When the (Mg$_{Al}$–H$_{i}$) defect complex in aluminum nitride (charge -1, spin 1/2, about Cs symmetry, nucleus: Al with 4 N at 1.87 to 1.90 Å, 4.0 Å from the atom with the most spin) is calculated with PBEsol on HSE06 geometries (remark: this charge is never the stable one; the isotropic part lacks core polarization), the isotropic component of the aluminum-27 hyperfine interaction is 30.6 MHz and the ²⁷Al anisotropic hyperfine constant b (A∥ = a + 2b) is 2.36 MHz.